{"formula": "MoWTe4", "sg": "C2/m", "case": "-1% uniaxial strain along [010]", "xc": "rVV10", "lattice constant a [Å]": 29.21, "lattice constant b [Å]": 3.562, "lattice constant c [Å]": 6.248, "density [g/cm³]": 8.266, "mean distance to the nearest neighbour [Å]": 2.762, "shortest distance from Mo to its first shell of neighbours [Å]": 2.760}
{"formula": "FeCo2NiB4", "sg": "Pm", "xc": "LDA", "lattice constant a [Å]": 3.870, "lattice constant b [Å]": 3.029, "lattice constant c [Å]": 5.056, "density [g/cm³]": 7.725, "mean distance to the nearest neighbour [Å]": 1.932, "β of the conventional cell [°]": 90.99}
{"formula": "FeCoNi2", "sg": "Cm", "case": "+1% (001) biaxial strain", "xc": "LDA", "lattice constant a [Å]": 8.127, "lattice constant b [Å]": 2.439, "lattice constant c [Å]": 4.232, "density [g/cm³]": 9.342, "mean distance to the nearest neighbour [Å]": 2.424, "shortest distance from Fe to its first shell of neighbours [Å]": 2.434}
{"formula": "manganese sulfide", "sg": "R-3m", "case": "+0.8% (0001) biaxial strain", "xc": "PBEsol", "lattice constant a [Å]": 3.601, "lattice constant c [Å]": 8.592, "density [g/cm³]": 4.492, "mean distance to the nearest neighbour [Å]": 2.524, "shortest distance from Mn to its first shell of neighbours [Å]": 2.524, "longest distance from Mn to its first shell of neighbours [Å]": 2.524, "observed": "unstrained MnS (alabandite, Fm-3m): density 4.054 g/cm³"}
{"formula": "HfZrGe2O8", "sg": "I-4", "xc": "PBEsol", "lattice constant a [Å]": 4.856, "lattice constant c [Å]": 10.49, "density [g/cm³]": 7.294, "mean distance to the nearest neighbour [Å]": 1.838}
{"formula": "Ge3SnS2Te2", "sg": "P4/mmm", "xc": "r2SCAN", "lattice constant a [Å]": 4.147, "lattice constant c [Å]": 11.61, "density [g/cm³]": 5.455, "mean distance to the nearest neighbour [Å]": 2.859, "shortest distance from Te to its first shell of neighbours [Å]": 2.851, "longest distance from Te to its first shell of neighbours [Å]": 2.954}
{"formula": "Ag3CuNi2Sn2", "sg": "P-4m2", "case": "-1.6% (001) biaxial strain", "xc": "PBEsol", "lattice constant a [Å]": 4.110, "lattice constant c [Å]": 7.241, "density [g/cm³]": 10.07, "mean distance to the nearest neighbour [Å]": 2.710, "shortest distance from Sn to its first shell of neighbours [Å]": 2.680, "longest distance from Sn to its first shell of neighbours [Å]": 3.453}
{"formula": "PtCu2Al3", "sg": "Fmm2", "case": "at 4.5 GPa", "xc": "r2SCAN", "lattice constant a [Å]": 4.603, "lattice constant b [Å]": 8.293, "lattice constant c [Å]": 8.567, "density [g/cm³]": 8.187, "mean distance to the nearest neighbour [Å]": 2.421, "shortest distance from Al to its first shell of neighbours [Å]": 2.421}
{"formula": "Ni4Zn", "sg": "R-3m", "case": "-0.8% [0001] uniaxial strain", "xc": "PBE", "lattice constant a [Å]": 2.543, "lattice constant c [Å]": 30.32, "density [g/cm³]": 8.806, "mean distance to the nearest neighbour [Å]": 2.486, "shortest distance from Zn to its first shell of neighbours [Å]": 2.534, "longest distance from Zn to its first shell of neighbours [Å]": 2.543}
{"formula": "SiGe", "sg": "P-6m2", "case": "under 2 GPa", "xc": "PBE", "lattice constant a [Å]": 3.918, "lattice constant c [Å]": 12.95, "density [g/cm³]": 3.884, "mean distance to the nearest neighbour [Å]": 2.402, "shortest distance from Si to its first shell of neighbours [Å]": 2.375, "longest distance from Si to its first shell of neighbours [Å]": 2.421}
{"formula": "CsTaS3", "sg": "P63mc", "case": "-2% (0001) biaxial strain", "xc": "r2SCAN", "lattice constant a [Å]": 7.268, "lattice constant c [Å]": 6.053, "density [g/cm³]": 4.918, "mean distance to the nearest neighbour [Å]": 2.577, "shortest distance from Cs to its first shell of neighbours [Å]": 3.637, "longest distance from Cs to its first shell of neighbours [Å]": 3.766}
{"formula": "silver sulfide", "sg": "Cmcm", "case": "-1.2% (100) biaxial strain", "xc": "PBEsol", "lattice constant a [Å]": 4.694, "lattice constant b [Å]": 6.855, "lattice constant c [Å]": 7.111, "density [g/cm³]": 7.194, "mean distance to the nearest neighbour [Å]": 2.422, "shortest distance from Ag to its first shell of neighbours [Å]": 2.394, "observed": "unstrained Ag2S (α, monoclinic, P21/c): density 7.234 g/cm³ (pycnometric)"}